Calculated properties

According to r²SCAN+rVV10, the ligand transfer F* + Htfac → tfac* + HF (tfac = trifluoroacetylacetonate), which hands tfac to a top Li atom (originally bonded to 5 F) on (100) facet of LiF (cell area 1.18 nm²) (remark: the saddle may be that of another motion) has an interatomic O-Li distance in the activated complex (bond made by the reaction) of 2.00 Å, an interatomic H-F distance in the activated complex (bond made by the reaction) of 0.95 Å, a hydrogen-oxygen distance in the transition-state geometry, for the bond that breaks of 2.30 Å and an ω_imag at the TS, lower bound on its absolute value of 497 1/cm.